First-principles data

| compound | space group | system | functional | remark | base-10 logarithm of the diffusivity D (m²/s) at 100 °C | base-10 logarithm of the diffusivity D (m²/s) at 400 °C | base-10 logarithm of the diffusivity D (m²/s) at 800 °C | effective activation energy of diffusivity, −kB d(ln D)/d(1/T), at 400 °C [eV] | log10 D0 (D0 in m²/s, T = 400 °C) |
|---|---|---|---|---|---|---|---|---|---|
| Ta | No. 136 | H_i migration, no tunneling, in the fastest direction, nearly isotropic | r2SCAN+rVV10 + harmonic transition-state theory on rescaled r2SCAN geometries and vibrations | the same calculation in r2SCAN missed its lab check on activation energies | -12.8 | -9.8 | -8.5 | 0.48 | -6.1 |
| Ni2Al3 | P-3m1 | Br migration by the interstitial mechanism, at rest Br takes a site of Ni and pushes that atom out, in the slowest direction, along [001] | r2SCAN+rVV10 + harmonic transition-state theory on rescaled r2SCAN geometries and vibrations | not checked against measurements; the lowest interstitial has a host atom off its site, which may take a high barrier to reach; one saddle of the network is mostly a move of host atoms, with an assumed prefactor; most of the impurity would be trapped at vacancies, so a measured diffusivity would be lower; reaching this path from the most stable site may cost more | -44.2 | -27.1 | -19.2 | 2.84 | -5.9 |